DFT results

crystal; system; functional; remark; result
uncoated GaN(10-10) substrate; ordered monolayer of the sulfonic acid C4H10O3S (R-SO3H → RSO3* + H*, R = butyl, H* on a surface anion), grafting density 2.43 molecules/nm², 2 per simulation cell; BEEF-vdW on rev-vdW-DF2 geometries; "this kind of calculation missed its lab check; such changes were mostly too negative"; ΔΦ (vacuum level shift, no band bending) -0.17 eV
bare TiN(100); ordered monolayer of the phosphonic acid C11H25O4P (R-PO(OH)2 → RPO3H* + ½ H2, R = 11-hydroxyundecyl), 3.74 molecules per nm², 1 per cell; r2SCAN+rVV10 on rev-vdW-DF2 geometries; "this kind of calculation missed its lab check; such changes were mostly too negative"; ΔΦ 1.18 eV
bare AlN(10-10); ordered monolayer of the amine C6H7N (R-NH2 → RNH2*, R = phenyl), 3.24 molecules per nm², 1 per cell; rev-vdW-DF2; "this kind of calculation missed its lab check; such changes were mostly too negative; protons moved, so the layer isn't quite the equation's product"; ΔΦ (vacuum level shift, no band bending) -0.81 eV
clean (001) surface of monoclinic HfO2; ordered monolayer of the sulfonic acid C6H6O3S (R-SO3H → RSO3* + H*, R = phenyl, H* on a surface anion), grafting density 3.79 molecules/nm², 2 per simulation cell; optB88-vdW on rev-vdW-DF2 geometries; "this kind of calculation missed its lab check; such changes were mostly too negative; the surface may rebuild to a lower form"; ΔΦ (vacuum level shift, no band bending) -1.86 eV
bare Ir(111); ordered monolayer of the sulfonic acid C4H10O3S (R-SO3H → RSO3* + ½ H2, R = butyl), 3.93 molecules per nm², 1 per cell; r2SCAN+rVV10 on rev-vdW-DF2 geometries; "this kind of calculation missed its lab check; such changes were mostly too negative"; ΔΦ -0.46 eV
bare Ag(111); ordered monolayer of the amine C10H6F17N (R-NH2 → RNH2*, R = 1H,1H,2H,2H-perfluorodecyl), 3.47 molecules per nm², 1 per cell; BEEF-vdW on rev-vdW-DF2 geometries; "this kind of calculation missed its lab check; such changes were mostly too negative"; ΔΦ -1.05 eV
uncoated wurtzite-phase ZnO (10-10); ordered monolayer of C6H6O (R-OH → RO* + H*, R = phenyl, H* on a surface anion), grafting density 2.39 molecules/nm², 2 per simulation cell; BEEF-vdW on rev-vdW-DF2 geometries; "this kind of calculation missed its lab check; such changes were mostly too negative"; ΔΦ (vacuum level shift, no band bending) -0.51 eV
uncoated RuAl(110) substrate; ordered monolayer of the sulfonic acid C4H10O3S (R-SO3H → RSO3* + ½ H2, R = butyl), grafting density 3.99 molecules/nm², 1 per simulation cell; optB88-vdW on rev-vdW-DF2 geometries; "this kind of calculation missed its lab check; r2SCAN+rVV10's magnetism here may be an artefact; such changes were mostly too negative; noisy by about 0.05 eV"; ΔΦ -0.61 eV
pristine (110) surface of rutile SnO2; ordered monolayer of the thiol C12H10S (R-SH → RS* + H*, R = biphenyl-4-yl, H* on a surface anion), grafting density 4.66 molecules/nm², 2 per simulation cell; rev-vdW-DF2; "this kind of calculation missed its lab check; sensitive to the slab's thickness; such changes were mostly too negative; may be far off, as the layer closes the slab's gap"; ΔΦ (vacuum level shift, no band bending) -2.37 eV
bare rutile TiO2(110); ordered monolayer of the amine C4H11N (R-NH2 → RNH2*, R = butyl), 5.23 molecules per nm², 2 per cell; optB88-vdW on rev-vdW-DF2 geometries; "this kind of calculation missed its lab check; sensitive to the slab's thickness; such changes were mostly too negative; not every molecule is bonded to the surface"; ΔΦ (vacuum level shift, no band bending) -1.82 eV
clean rhodium (111) surface; ordered monolayer of the carboxylic acid C12H25NO2 (R-COOH → RCOO* + ½ H2, R = 11-aminoundecyl), grafting density 5.36 molecules/nm², 1 per simulation cell; rev-vdW-DF2; "this kind of calculation missed its lab check; such changes were mostly too negative"; ΔΦ -2.16 eV
bare monoclinic ZrO2(-111); ordered monolayer of the phosphonic acid C11H25O4P (R-PO(OH)2 → RPO3H* + H*, R = 11-hydroxyundecyl, H* on a surface anion), 2.25 molecules per nm², 1 per cell; rev-vdW-DF2; "this kind of calculation missed its lab check; such changes were mostly too negative; protons moved, so the layer isn't quite the equation's product"; ΔΦ (vacuum level shift, no band bending) -0.40 eV
clean aluminum (111) surface; ordered monolayer of the carboxylic acid C11H5F17O2 (R-COOH → RCOO* + ½ H2, R = 1H,1H,2H,2H-perfluorodecyl), grafting density 3.63 molecules/nm², 1 per simulation cell; BEEF-vdW on rev-vdW-DF2 geometries; "this kind of calculation missed its lab check; such changes were mostly too negative; a thicker slab binds a little more weakly"; ΔΦ 0.55 eV